[r2SCAN] C₂HfSiTi₂ in P6₃/mmc: mean atomic volume = 12.9 Å3/atom
[r2SCAN+rVV10] Al₂AsCs₂RbSe₃ in Pmn2₁: K_0 = 23 GPa
[r2SCAN+rVV10] F₄O₂Rb₂Te in I4/mmm: mean atomic volume = 17.9 Å3/atom
[r2SCAN+rVV10] As₅Mg₂Sn₂Tl in P4̄: ΔH_f = -0.29 eV per atom
[r2SCAN] LaO₂Rb in R3̄m: net magnetic moment μ = 0.00 Bohr magnetons per atom
[r2SCAN] Hf₂Li₂MgN₄ in P3m1: ΔH_f = -1.43 eV per atom
[r2SCAN+rVV10] La6RuBi3Se2 in C2/m: mean atomic volume = 31.9 Å3/atom
[r2SCAN+rVV10] Be₄MgS₃Se₂ in Imm2: net magnetic moment μ = 0.00 Bohr magnetons per atom
[r2SCAN] O₈Te₂Zr in P2/c: ΔH_f = -1.67 eV per atom
[r2SCAN+rVV10] AgAlP₂S₆ in P2₁: K_0 = 35 GPa
[RPBE] GeRh₃Sb₃Ti₂ in P3m1, (0001) face: oxygen adsorption energy calculated with the RPBE functional = 1.17 eV, energy of adsorption of CO (GGA-RPBE) = -0.56 eV, RPBE adsorption energy difference ΔE_O − ΔE_CO = 1.73 eV
[r2SCAN+rVV10] Lu2ZnSe4 in Pnma: modulus of rigidity = 29 GPa, E = 76 GPa